Calculations on tetragonal Ag$_{4}$CuLa$_{5}$ (P4/mmm) with PET-MAD-S 1.6 (machine-learned potential) yield an elastic constant C44 of 14.11 GPa, a Poisson's ratio (Hill average) of 0.424, a longitudinal speed of sound in a polycrystal of 2.948 km/s, a transverse speed of sound in a polycrystal of 1.071 km/s and an elastic Debye temperature of 121.5 K.
Calculations on the point defect Ag$_{Ti}$ in geikielite (magnesium titanate) (1 in 8) with TASK yield a calculated widest gap near the Fermi level of 2.567 eV and a calculated gap between filled and empty levels of 0.000 eV. Experiment gives undoped MgTiO3 (geikielite, R-3) a band gap of 3.7 eV.
Calculations on rhombohedral GaIn$_{8}$Sn$_{6}$ (R$\bar{3}$) with DFT (r2SCAN) (remark: doubtful: it relaxed to a cell whose proportions differ from the given one's by over 8%) yield a lowest optical phonon at the zone centre (negative if imaginary) of -41.25 cm⁻¹.
With SOGGA, we obtain for cubic CuMgRhZr (F$\bar{4}$3m) a density of states within about 0.4 eV of the Fermi level of 0.722 states/eV per atom.
With DFT (r2SCAN), we obtain for a 2D form of In$_{8}$S$_{3}$Se$_{3}$Te$_{2}$ (remark: doubtful) an ionization potential of 5.8 eV.
With SevenNet-0 (machine-learned potential), we obtain for pyrochlore indium disilicate a bulk modulus of 232 GPa.
Calculations on a (100)-oriented tetragonal Co$_{4}$Ga$_{3}$V surface (I4/mmm) (6.0 Å film) with DFT (PBEsol) yield a surface energy of 1.9 J/m².
Calculations on a (001) slab of CuIn$_{2}$La (about 11 Å thick (on the ordered crystal's own axes), with Al for the outermost In) with DFT (r2SCAN) yield a density of states within about 0.2 eV of the Fermi level of 0.662 states/eV per atom.
With r2SCAN+SOC, we obtain for orthorhombic AgAu$_{2}$CaIn$_{3}$Y$_{2}$ (Imm2) a volume of 23 Å³ per atom.
Calculations on the (010) surface of Zr2CoGa (P21/m) (7.5 Å film) with DFT (LDA) (remark: doubtful: it includes the strain energy of another functional's geometry) yield a surface energy of 2.0 J/m².
Calculations on Zn2Al3GaSe8 (R-3m) with DFT (r2SCAN) yield a mean electron mass of 0.24 electron masses.
With HISS, we obtain for InAl3BAs5 (R3m) a mean electron mass of 0.13 electron masses.
Calculations on triclinic HgMgSe$_{2}$Te$_{2}$Zn$_{2}$ (P1) with vdW-DF2 (remark: doubtful: it includes the strain energy of another functional's geometry) yield an energy of formation of -0.6 eV per atom.
Calculations on tetragonal CaMnRuSi$_{2}$ (I$\bar{4}$m2) with PET-OMat-S (machine-learned potential) yield an energy of formation of -0.6 eV per atom.
Calculations on the point defect H$_{O}$ in cubic inverse perovskite Ca$_{3}$GeO (1 in 7) with rev-vdW-DF2 yield a calculated gap between filled and empty levels of 0.000 eV.
With r2SCAN+D3(BJ), we obtain for the point defect Vac$_{V}^{0}$ (6-fold site) in trigonal S$_{3}$TeVW (P3m1) (36-atom cell, from the pure elements) (remark: doubtful: it includes the strain energy of another functional's geometry) a defect formation energy of 5.5 eV.